Computed values

triclinic Li3CaSiN3 (space group P-1); HSE06; calculated band gap 3.98 eV
LaHfN2F (space group I4/mcm); HSE06; calculated band gap 2.28 eV
rhombohedral Ti7C4O6 (space group R-3m); r²SCAN+rVV10; calculated band gap 0.00 eV
hexagonal W2Ni3B (space group P6_3/mmc); r2SCAN; calculated band gap 0.00 eV
rhombohedral TlLuO2 (space group R-3m); HSE06; calculated band gap 1.95 eV
orthorhombic Cs2AgBi (space group Cmme); HSEsol; calculated band gap 1.34 eV
monoclinic LiBeN (space group P2_1/c); r²SCANh; calculated band gap 3.94 eV
monoclinic As4S7 (space group P2_1); r²SCAN+D4; calculated band gap 1.89 eV
CaMg4CdP4 (space group P-3m1); HSE06; calculated band gap 1.67 eV
triclinic CsK2RuO4 (space group P-1); r2SCAN; calculated band gap 1.20 eV
hexagonal BiTeF (space group P6_3mc); DD-RSH-CAM with spin-orbit coupling; calculated band gap 0.96 eV
cubic thallous tungstate (space group Fd-3m); HSE06; calculated band gap 2.54 eV